Simulation summary

tetragonal Sn3AlCa4 (I4/mcm), (101) surface plane, 5.3 Å thin film by LDA -> work function φ 3.0 eV